triclinic SrMoO3 [P-1, triclinic] by r2SCAN+U (remark: has imaginary modes) -> minimum phonon frequency (negative if imaginary) -37 cm-1, phonon cut-off frequency ν_max 770 cm-1